Calculated properties

| Formula | Symmetry | Theory | Result |
|---|---|---|---|
| monoclinic BaCaGeS4 | P21/m | AM05 | hole mass (harmonic mean over directions) 0.776 m_e |
| Zn5S3Se2 | C2 | DD-r²SCANH | computed band gap 3.4 eV |